DFT results

isolated neutral Mo–Os atom pair, pair energy minus the sum of the isolated-atom energies, lowest state found; scalar-relativistic MP2 (remark: not checked against measurements; less sure, as one determinant describes the pair poorly); energy relative to the separated atoms at R = 0.4 Å 7314.1 eV; energy relative to the separated atoms at R = 1 Å 223.6 eV
an isolated pair of neutral B and Co atoms, lowest electronic state found, relative to the separate atoms; scalar-relativistic r²SCAN (remark: not checked against measurements; r2SCAN's free Co atom has a configuration that isn't the lowest in CCSD(T)); energy relative to the separated atoms at R = 1.2 Å 1.998 eV; energy relative to the separated atoms at R = 1.3 Å -0.562 eV; energy relative to the separated atoms at R = 1.4 Å -2.159 eV
isolated neutral Ne–Tc atom pair, pair energy minus the sum of the isolated-atom energies, lowest state found; scalar-relativistic r²SCAN (remark: not checked against measurements; r2SCAN's free Tc atom has a configuration that isn't the lowest in CCSD(T)); energy relative to the separated atoms at R = 2.4 Å 0.281 eV; energy relative to the separated atoms at R = 2.6 Å 0.140 eV; energy relative to the separated atoms at R = 2.8 Å 0.067 eV
isolated neutral Na–Hf atom pair, pair energy minus the sum of the isolated-atom energies, lowest state found; scalar-relativistic LDA (remark: not checked against measurements); energy relative to the separated atoms at R = 0.6 Å 621.1 eV; energy relative to the separated atoms at R = 0.7 Å 353.9 eV; energy relative to the separated atoms at R = 0.8 Å 213.9 eV
isolated neutral Kr–Bi atom pair, pair energy minus the sum of the isolated-atom energies, lowest state found; scalar-relativistic CCSD(T) (remark: not checked against measurements; lacks spin-orbit coupling, which matters here); energy relative to the separated atoms at R = 3 Å 0.614 eV; energy relative to the separated atoms at R = 3.25 Å 0.285 eV; energy relative to the separated atoms at R = 3.5 Å 0.122 eV; energy relative to the separated atoms at R = 3.75 Å 0.044 eV
isolated neutral He–S atom pair, pair energy minus the sum of the isolated-atom energies, lowest state found; scalar-relativistic Hartree-Fock (remark: not checked against measurements); energy relative to the separated atoms at R = 2 Å 0.708 eV; energy relative to the separated atoms at R = 2.2 Å 0.369 eV; energy relative to the separated atoms at R = 2.4 Å 0.189 eV; energy relative to the separated atoms at R = 2.6 Å 0.095 eV; energy relative to the separated atoms at R = 2.8 Å 0.047 eV
isolated neutral Na–Mn atom pair, pair energy minus the sum of the isolated-atom energies, lowest state found; scalar-relativistic PBE0 (remark: not checked against measurements); energy relative to the separated atoms at R = 1.6 Å 5.723 eV; energy relative to the separated atoms at R = 1.8 Å 3.173 eV; energy relative to the separated atoms at R = 2 Å 1.836 eV; energy relative to the separated atoms at R = 2.2 Å 1.093 eV; energy relative to the separated atoms at R = 2.4 Å 0.533 eV; energy relative to the separated atoms at R = 2.6 Å 0.116 eV
an isolated pair of neutral Sc and Zr atoms, lowest electronic state found, relative to the separate atoms; scalar-relativistic CCSD(T) (remark: not checked against measurements); energy relative to the separated atoms at R = 0.4 Å 2795.8 eV; energy relative to the separated atoms at R = 0.45 Å 1993.2 eV; energy relative to the separated atoms at R = 0.5 Å 1469.5 eV; energy relative to the separated atoms at R = 0.6 Å 851.1 eV; energy relative to the separated atoms at R = 0.7 Å 516.9 eV; energy relative to the separated atoms at R = 0.8 Å 317.3 eV